When V2GaC MAX phase is calculated with r2SCAN+rVV10, the atomic volume is 11.7 Å³/atom.

We ran r2SCAN+rVV10 on InScN2 in P-6m2 and found that its relative energy taking the P-3m1 atomic ordering with 50% unlike-species pairs as zero is 27.74 meV/atom.